crystal & space group & case & theory & theoretical E_g^dir [eV] & experimental value \\
\hline
Au2S4SiZn & Pc & - & r2SCANh & 3.184 & - \\
Ag4GeS6Si & Cm & at 8 GPa & DFT-HSE06 & 2.220 & - \\
IrLiSiZr & F-43m & on the lattice of LiTiIrSi & DFT-HSE06 & 2.917 & - \\
PbCO3 & Pmmn & on the lattice of BaCO3 & M08-HX & 7.988 & unstrained PbCO3 (Pnma): band gap 4.4 eV \\
Li3NbS2Se2 & Cmm2 & -0.8% biaxial strain in the (100) plane & AM05 & 2.812 & - \\
AlCl3 & R-3 & on the lattice of CoCl3 & HSEsol & 6.699 & - \\
CdCs2GeTe4 & I-42m & - & GW (G0W0 from PBEsol) & 2.240 & - \\
orthorhombic N5Ta3 & - & +4.5% shear strain between [001] and [010] & DFT-r2SCAN & 1.805 & - \\
BrCuINa & P3m1 & on the lattice of AgCuBrI & WC & 1.898 & - \\
CaSnBr4 & C2/m & - & rev-vdW-DF2 & 2.577 & - \\
Ga4Ge4STe3 & Pm & - & GW (G0W0 from r2SCAN) & 1.127 & - \\
BaGe3Te4 & Pm & -0.75% biaxial strain in the (100) plane & DFT (LDA) & 0.527 & - \\